First-principles data

*RhH(CO) → *Rh(CO) + *H over Rh(111) by harmonic transition-state theory on optB88-vdW//rev-vdW-DF2 (remark: the same calculation in rev-vdW-DF2 missed its lab check on barriers; a ligand is bound by another atom than usual) => log10 of the forward rate constant in s⁻¹ (200 °C) 11.7, log10 of the forward rate constant in s⁻¹ (300 °C) 12.1, log10 of the forward rate constant in s⁻¹ (400 °C) 12.4
reaction Ru(chd)(CO)3* → Ru(cyclo[CH2CHCHCHCHCH])(CO)3* + H* on Al-terminated RuAl(100) precovered with 1.2 chd per nm², 1.61 nm² cell, chd: 1,3-cyclohexadiene by harmonic transition-state theory on rev-vdW-DF2 (remark: this method missed its lab check on clean surfaces' barriers; may be too fast, as any rise to the separated fragments isn't counted) => log10 of the forward rate constant in s⁻¹ (200 °C) 2.4, log10 of the forward rate constant in s⁻¹ (300 °C) 4.4, log10 of the forward rate constant in s⁻¹ (400 °C) 5.8